DFT results

| compound | symmetry | system | method | remark | classical barrier to electron trapping by the defect in charge state -2, from configuration-coordinate curves [eV] | activation barrier for capture of an electron at charge -2, Marcus model [eV] |
|---|---|---|---|---|---|---|
| HfO2 | Pca21 | In on Hf's site, net spin 1 μB at charge -2 and 0 μB at charge -3 | HISS | one charge is never the lowest (negative U); the same atoms are lower as another defect; such barriers missed their lab check, and real ones can be far lower | 0.08 | 0.06 |